compound  case  method  remark  site-projected s spin magnetisation (PAW sphere) [electrons]  atomic p spin population (PAW sphere) [electrons]  d-orbital spin population in the atom's PAW sphere [electrons]
amorphous InGaZnO4 of low density (4.75 g/cm³)  In atom (neighbours O at 2.05, 2.13 and 2.16 Å; nearest metal Zn at 3.02 Å; 2.11 Å from the defect) with the most spin in its sphere at an O vacancy (charge +1; the missing O was bonded to 2 In and 1 Zn; nearest metals In at 2.1 Å, Zn at 2.4 Å, Zn at 2.8 Å, Zn at 3.7 Å and Ga at 4.0 Å)  DFT-r2SCAN  a learned potential made the glass; this form is never the stable one in HSE06  0.219  0.099  -0.006